First-principles data

Formula & Space group & Case & Method & Remark & Result \\
\hline
diamond cubic Si & Fd-3m & Zn on a lattice site complexed with Al on a lattice site, charge 0, spin 1/2, about Cs symmetry, nucleus: Si with 4 Si at 2.35 to 2.36 Å, 3.8 Å from the atom with the most spin, mean of 2 alike & HSE06 & the cell is far too small for this state; the isotropic part lacks core polarization & isotropic part of the ²⁹Si hyperfine tensor -5.21 MHz; anisotropic part b of the silicon-29 hyperfine interaction (where A∥ = a + 2b) -3.79 MHz \\
amorphous In-Ga-O with In:Ga = 3:1 & - & O atom (of a hydroxyl; neighbours In at 2.12 Å (which has 5 O), In at 2.23 Å (6 O), In at 2.25 Å (6 O); H at 0.984 Å; 0.98 Å from the defect) at interstitial H (charge -1; as a hydroxyl; nearest metals In at 2.6 Å, In at 2.6 Å, In at 2.6 Å, In at 2.8 Å and In at 3.1 Å) & r2SCAN & such values missed their lab check; a learned potential made the glass; it may ionize in a larger cell; metals trap two of the electrons, and in HSE06 such forms are almost never as stable as charge +1; includes a lasting rearrangement of the glass & ¹⁷O QCC (C_Q) -6.11 MHz; quadrupolar asymmetry parameter η$_Q$ 0.25 \\
reaction Rh(acac)(CO)2* → Rh(CO)2* + acac* on Rh(111) precovered with 10.2 Si per nm² & - & 1.57 nm² cell, acac: acetylacetonate & optB88-vdW//rev-vdW-DF2 & the same calculation in rev-vdW-DF2 missed its lab check on clean surfaces' barriers; it binds differently on the clean surface & ΔE$_{TS}$ relative to the clean surface (gas-phase reference for both) -0.50 eV \\
(111) facet of CaF$_2$ & - & reaction Ca(acac)2* → Ca vacancy + Ca(acac)2(g) at a top Ca atom (originally bonded to 7 F), surface unit cell of 1.52 nm² & RPBE//r2SCAN+rVV10 & not checked against measurements; crowded by its periodic images & desorption energy (E$_{des}$) of the etch product 1.49 eV \\
pristine α-Al$_2$O$_3$(0001) & - & ordered monolayer of the alcohol C10H5F17O (R-OH → RO* + H*, R = 1H,1H,2H,2H-perfluorodecyl, H* on a surface anion), 2.04 molecules/nm², 2 per cell & rev-vdW-DF2 & this kind of calculation missed its lab check; such changes were mostly too negative; a surface atom has sunk, which raises the work function, and another form may be as low & work function change upon coating (vacuum level shift, no band bending) 0.21 eV \\
gas-phase DEA reaction InCl$_2$(AsH$_3$) + e⁻ → InCl(AsH$_3$) + Cl⁻ & - & - & r2SCAN-D4//ωB97X-D3(BJ) & not checked against measurements & thermodynamic threshold energy at 0 K -1.31 eV \\
H-covered Si(001)-2×1 & - & reaction GeH3SiH3(g) + H* → SiH3* + GeH4(g) (exchange with a surface group; the two bonds swap partners) at a surface Ge atom next to Ge, 2.36 nm² cell & HSE06-D3(BJ)//r2SCAN+rVV10 with a ωB97M-V cluster correction & not checked against measurements & transition-state energy above the adsorbed reactants 2.65 eV; ΔE‡ relative to separated reactants 2.16 eV; reverse activation energy relative to the adsorbed products 2.74 eV; overall energy barrier including desorption (largest rise from any state to a subsequent one) 2.65 eV \\
non-crystalline GaF$_3$ & - & reaction Ga* + F* + Sn(acac)2(g) → Ga(acac)* + SnF(acac)(g) at a top Ga atom (originally bonded to 5 F), surface unit cell of 1.39 nm² & HSE06-D3(BJ)//r2SCAN+rVV10 & not checked against measurements; one site of one small amorphous model & ΔE$_{rxn}$ for the ligand-uptake step -1.18 eV \\
single Si vacancy in the near-interface region of Si$_4$O$_5$N$_2$ on (001)-oriented Si & - & 1.8 Å inside the Si as measured from interface 2, site with 4 bonds to Si, E$_F$ = 0 (VBM of Si), relative to elemental Si & HISS & one site in one model; not checked against measurements & ΔH$_f$ (q = +2) 3.56 eV \\
rock salt ZnO with uncompensated vacancies on 6.25% of the O sites & - & stress-free, Zn48O45 cell & r2SCAN+rVV10 & not checked against measurements; an electronic state is unsure & cell parameter a 4.245 Å \\
dissociation of adsorbed CHCHCHCHCCHC into adsorbed CHCCHCHCCHC and H on Ru(10-11) & - & - & harmonic transition-state theory on rev-vdW-DF2 & this method missed its lab check on barriers; close to its periodic image, so may depend on the cell's size & decadic logarithm of the forward rate coefficient in s⁻¹ at 200 °C 11.2; decadic logarithm of the forward rate coefficient in s⁻¹ at 300 °C 11.5; decadic logarithm of the forward rate coefficient in s⁻¹ at 400 °C 11.7; log10 k$_b$ (s⁻¹ per site, unit coverages) at 300 °C 6.3 \\
bare (110)-oriented tungsten surface & - & O atom (bonded to C, and to W of the surface) of intact adsorbed CO, adsorbate coverage of 0.88 per nm² & r2SCAN ΔSCF on r2SCAN+rVV10 geometries & not checked against measurements & O 1s BE shift (after adding the work function of the surface without adsorbates, reference: O attached to C in CO vapor) -6.77 eV; initial-state component of the O 1s binding energy shift with respect to O bound to C in gaseous CO, vacuum-referenced by adding the adsorbate-free surface's work function -1.05 eV; O 1s final-state shift (screening part only) vs. C-bonded O in CO(g), after adding the adsorbate-free surface work function -5.72 eV \\
silicon-rich hydrogenated amorphous silicon nitride (SiN:H) with 13% H (modelled as Si52N56H16) & - & reaction Si-N + HF → Si-F + H-N of one molecule with one Si-N bond, at one 1.85 Å bond picked for a low transition state, with the attacked Si bonded to 4 N, and the leaving N to 3 Si at angles of 110° and 131° to the bond & r2SCAN on r2SCAN+rVV10 geometries & the same calculation in r2SCAN+rVV10 missed its lab check on reaction energies; the glass is a bond-switching model; the molecule splits at another bond first & energy of reaction from the separated gas molecule and glass, negative when energetically favored -1.54 eV \\
SiH$_2$Br$_2$ adsorbed on the silicon-terminated (021) face of the C49 polymorph of TiSi$_2$ (a axis shortest, b axis longest) & - & - & rev-vdW-DF2 & some starts fell apart, so it may be short-lived & ZPE change on adsorption 0.01 eV; Bader charge on the adsorbate (net) -0.01 e; ΔWF on adsorption, 1.36 nm² per adsorbate -0.22 eV; highest harmonic vibrational frequency of the adsorbate 2204 cm-1 \\
cubic TiRu & Pm-3m & Co incorporated on the Ru sublattice & r2SCAN & not checked against measurements & E$_{sol}$(Co), μ_Co = E$_{bulk}$(Co), μ_Ru = E$_{bulk}$(Ru) 1.01 eV \\
clean AlN(10-10) & - & band of the free N-H stretch of weakly hydrogen-bonded NH2 bonded to Al and N (one mode per cell) at the reacting site after the step N2H4(g) → N2H3* + H* (at two bonded surface atoms (bare Al and bare N)), 1.2 nm² supercell & PBEsol & the product may have lower forms & harmonic frequency 3349 cm-1 \\
Ti5Si3 & P63/mcm & Al on Ti's site, the lowest of the inequivalent sites & r2SCAN & - & Al site moment, m(Al) 0.02 μB; relaxation volume ΔV$_{rel}$ -1.8 Å3; shortest Al-Ti interatomic distance 2.56 Å; shortest Al-Si interatomic distance 2.65 Å \\
aqueous cleavage of the Y-O bond of Y(OH)2(H2O)-OSi(OH)3 (a cluster model of a silicate of Y) by water & - & pure-water hydrolysis, 3 explicit water molecules added & ωB97M-V/SMD//B3LYP-D4 & this method missed its lab check; the metal has fewer neighbors than in many solids, so may react far more easily than its film; the metal may hold too few waters; ωB97M-V's barriers on metals are below measured ones; forms with a further bridge, which can be much lower, were left out & gas-phase electronic contribution to the activation free energy at 25 °C 68.5 kJ mol⁻¹; contribution of implicit solvation to the free energy of activation at 25 °C -28.8 kJ mol⁻¹; ΔZPVE term in ΔG‡ (25 °C) 2.7 kJ mol⁻¹; thermal enthalpy contribution to the Gibbs free energy of activation at 25 °C -5.5 kJ mol⁻¹; entropy correction (-TΔS) to the Gibbs activation energy at 25 °C 11.6 kJ mol⁻¹ \\
dissociative attachment process e + FeI$_2$(CO)$_4$ → I + FeI(CO)$_4$⁻ in the gas phase & - & - & B2GP-PLYP-D3(BJ)//ωB97X-D3(BJ) & not checked against measurements; the double hybrid and the other functionals disagree & thermodynamic threshold energy at 0 K -3.00 eV \\
Sn(NMe2)4 adsorbed on bare Pt(111) & - & coverage 0.94 × 10¹⁴ cm⁻², molecular state & vdW-DF2 & the same calculation in r2SCAN+rVV10 missed its lab check; partly dissociated, with a bond stretched by over 18% & E$_{ad}$ (negative values indicate attraction to the surface) -2.93 eV \\
gaseous C6HF4 (SMILES Fc1[c]c(F)c(F)cc1F) & - & - & ωB97M-V//ωB97X-D3(BJ) & not checked against measurements; a ground state's spin is unsure; spin-contaminated & adiabatic ionisation energy 9.35 eV \\
B-Ta$_2$O$_5$ & C2/c & Ge incorporated on the Ta sublattice & r2SCAN & - & germanium Bader net charge at a total defect charge of +1 2.58 e; germanium Bader net charge at a total defect charge of 0 2.61 e; germanium Bader net charge at a total defect charge of -1 2.58 e; germanium Bader net charge at a total defect charge of -3 1.58 e \\
amorphous In-Ga-O with In:Ga = 1:2 & - & O atom (bonded to 1 In and 2 Ga at 1.83 to 2.17 Å), sample 2, generated by quenching, no defect introduced & HSE06 on r2SCAN geometries & such values missed their lab check; a learned potential made the glass & ¹⁷O QCC (C_Q) 5.17 MHz \\
single Si vacancy in the near-interface region of HfO$_2$ on (001)-oriented Si & - & 0.3 Å into the Si from interface 1, the upper (001) face of Si against HfO2, at a site bonded to 2 O + 2 Si, Fermi level at the VBM of Si, against Si & r2SCAN & one site in one model; includes a wider rearrangement of the stack; not checked against measurements & ΔH$_f$ (q = 0) 2.75 eV \\